Simulation summary

Ca3AlN3 (P4/mmm) (+2% uniaxial strain along [001]) was studied in DFT-PBEsol (remark: without LO-TO splitting), where its highest zone-center phonon frequency equals 938 cm⁻¹.
Within HSE12s, PdIn2 (I4/mcm) (remark: without LO-TO splitting) is found to have a highest zone-center phonon frequency of 189 cm⁻¹.
FrLi3S2 (P-3m1) (+1% equibiaxial strain in (10-10)) was studied in DFT-r2SCAN (remark: without LO-TO splitting), where its highest zone-center phonon frequency equals 664 cm⁻¹.
Within DFT-PBEsol, Mn2PtB2 (Cmmm) (remark: doubtful: it relaxed to a cell whose proportions differ from the given one's by over 8%; without LO-TO splitting) is found to have a highest zone-center phonon frequency of 759 cm⁻¹.
WCu3 (Pm-3m) (at the lattice parameters of WRu3) was studied in CHGNet 0.3.0 (machine-learned potential) (remark: without LO-TO splitting), where its highest zone-center phonon frequency equals 151 cm⁻¹.
Within PET-OMAD-S (machine-learned potential), VAsP (C2/m) (remark: without LO-TO splitting) is found to have a highest zone-center phonon frequency of 400 cm⁻¹.
MgSc2Hf (P4/mmm) was studied in PET-MAD-S 1.6 (machine-learned potential) (remark: without LO-TO splitting), where its highest zone-center phonon frequency equals 223 cm⁻¹.
MnIr2Ga (P4/mmm) was studied in SevenNet-0 (machine-learned potential) (remark: doubtful: it relaxed to a cell whose proportions differ from the given one's by over 8%; without LO-TO splitting), where its highest zone-center phonon frequency equals 196 cm⁻¹.